Simulation summary

the aqueous ligand substitution [WO2F3(H2O)]⁻ + HF → [WOF4(OH)]⁻ + H2O was studied in r2SCAN-D4/SMD//B3LYP-D4 with 12 explicit outer waters (remark: not checked against measurements, and ωB97M-V/SMD's mean absolute error on binding constants is 1.8 log units), where its decimal logarithm of the equilibrium constant K at 25 °C equals -3.1.
the aqueous equilibrium [VO(OH)3] + C2H5NO2 ⇌ [VO2(C2H4NO2)(H2O)] + H2O (ligand, in any protonation state: glycinate) was studied in ωB97M-V/SMD//B3LYP-D4 with no outer waters (remark: not checked against measurements, and ωB97M-V/SMD's mean absolute error on binding constants is 8.1 log units), where its decimal logarithm of the equilibrium constant K at 25 °C equals 1.0 and its ΔG°_rxn(25 °C) equals -5.9 kJ/mol.
Ti(OH)4(H2O)2 + C2H4O2 = Ti(C2H3O2)(OH)3(H2O) + 2 H2O (aqueous) (ligand, in any protonation state: acetate) was studied in ωB97M-V/SMD//B3LYP-D4 with 12 explicit outer waters (remark: not checked against measurements, and ωB97M-V/SMD's mean absolute error on binding constants is 1.8 log units), where its decimal logarithm of the equilibrium constant K at 25 °C equals 6.0 and its ΔG°_rxn(25 °C) equals -34.5 kJ/mol.
Within ωB97M-V/SMD//B3LYP-D4 with 12 explicit outer waters plus a DLPNO-CCSD(T) correction found without them, the reaction of [Sn(OH)6]²⁻ with Cl⁻ and H⁺ in water to give [SnCl(OH)5]²⁻ and H2O (remark: not checked against measurements, and ωB97M-V/SMD's mean absolute error on binding constants is 1.8 log units) is found to have a decimal logarithm of the equilibrium constant K at 25 °C of 7.1.
the aqueous equilibrium [Hf(OH)2(H2O)6]²⁺ + NO3⁻ + H⁺ ⇌ [Hf(NO3)(OH)(H2O)5]²⁺ + 2 H2O (ligand, in any protonation state: nitrate) was studied in r2SCAN-D4/SMD//B3LYP-D4 with 12 explicit outer waters (remark: not checked against measurements, and ωB97M-V/SMD's mean absolute error on binding constants is 1.8 log units), where its decimal logarithm of the equilibrium constant K at 25 °C equals 3.0.
the aqueous equilibrium [Hf(OH)4(H2O)2] + NCS⁻ + H⁺ ⇌ [Hf(NCS)(OH)3(H2O)2] + H2O (ligand, in any protonation state: thiocyanate) was studied in ωB97M-V/C-PCM//B3LYP-D4 with no outer waters and a literature proton hydration energy (remark: not checked against measurements, and ωB97M-V/SMD's mean absolute error on binding constants is 8.1 log units), where its decimal logarithm of the equilibrium constant K at 25 °C equals 6.8.
the reaction [GeCl2(OH)3]⁻ + Cl⁻ + H⁺ ⇌ [GeCl3(OH)2]⁻ + H2O in aqueous solution was studied in PBE0-D3(BJ)/SMD//B3LYP-D4 with no outer waters and a literature proton hydration energy (remark: not checked against measurements, and ωB97M-V/SMD's mean absolute error on binding constants is 8.1 log units), where its decimal logarithm of the equilibrium constant K at 25 °C equals 5.4.
Within r2SCAN-D4/SMD//B3LYP-D4 with no outer waters and a literature proton hydration energy, the H⁺-consuming complexation of aqueous [Ti(OH)4(H2O)2] by NO3⁻ yielding [TiO(NO3)(OH)(H2O)3] and H2O (ligand, in any protonation state: nitrate) (remark: not checked against measurements, and ωB97M-V/SMD's mean absolute error on binding constants is 8.1 log units) is found to have a decimal logarithm of the equilibrium constant K at 25 °C of 2.5.